Calculated properties

When H6IrLa in R-3m (-2.4% biaxial strain parallel to (11-20)) is calculated with vdW-DF3-opt1, the V/N is 9 A^3/atom.
When Al5Pd in I4/mcm is calculated with HSEsol, the V/N is 17 A^3/atom.
When BiO4Rb2Sb in C2 (+1.5% [100] uniaxial strain) is calculated with CHGNet 0.3.0+D3(BJ) (machine-learned potential), the V/N is 21 A^3/atom.
When Mg3HgTe4 in P-43m (at 6 GPa) is calculated with PBEsol, the V/N is 30 A^3/atom.
When ordered MgS0.5Se0.5 in R-3m is calculated with LDA, the V/N is 18 A^3/atom.
We ran HSE06 on H2O3PRbS in Cm and found that its V/N is 16 A^3/atom.
When H6InRb3 in Fm-3m is calculated with PET-OMat-S (machine-learned potential), the V/N is 20 A^3/atom.
We ran HSE06 on Au5Y in F-43m and found that its V/N is 20 A^3/atom.
When hexagonal Mn3Ge in P63/mmc (+0.8% biaxial strain in the (0001) plane) is calculated with PET-OMat-S (machine-learned potential), the V/N is 12 A^3/atom.
We ran PET-OMAD-S (machine-learned potential) on ScZrRhCu in F-43m (at 12 GPa) and found that its V/N is 15 A^3/atom.
We ran r2SCAN+SOC on LaPPt in P-6m2 and found that its V/N is 21 A^3/atom.
We ran HSE06 on ordered K0.5Na0.5LiSe in P4mm and found that its V/N is 22 A^3/atom.
When MoB3 in R-3m is calculated with PET-MAD-S 1.6 (machine-learned potential), the V/N is 9 A^3/atom.
When Ta2Nb3V in R-3m is calculated with mBEEF, the V/N is 17 A^3/atom.
We ran mBEEF on NiPt3Ta6 in Amm2 (+1.5% biaxial strain parallel to (100)) and found that its V/N is 16 A^3/atom.
We ran HSE06 on ordered Cd0.4Zn0.6S0.6Se0.4 in R3m and found that its V/N is 23 A^3/atom.
When HfRh4SiZn2 in P4/mmm is calculated with r2SCAN, the V/N is 14 A^3/atom.
When IrPt4 in I4/m is calculated with mBEEF, the V/N is 14 A^3/atom.
When wurtz-stannite Ag2CdS4Si (+0.8% biaxial strain parallel to (010)) is calculated with PET-OMAD-S+D3(BJ) (machine-learned potential), the V/N is 21 A^3/atom.
We ran WC on TaNbAs4 in Cm (-1.5% uniaxial strain along [001]) and found that its V/N is 18 A^3/atom.
When Bi2S3SbSc6 in C2/m (-0.8% [010] uniaxial strain) is calculated with MACE-MPA-0 (machine-learned potential), the V/N is 22 A^3/atom.
When C2NbTa2 in R-3m is calculated with HISS, the V/N is 13 A^3/atom.
When AgAs2Ba2Cu in P-6m2 is calculated with rev-vdW-DF2, the V/N is 27 A^3/atom.
We ran HSE06 on In3AlAsSb3 in Pm and found that its V/N is 32 A^3/atom.